DFT results

Calculations on a sulfur-on-oxygen substitution in cassiterite (SnO<sub>2</sub>) (net charge 0 e) with DFT-r2SCAN (remark: such values missed their lab check, which had only other elements) yield an initial-state Sn 3d core-level binding-energy shift relative to the perfect crystal, averaged over 3 atoms 2.3 Å from the defect center of 0.08 eV.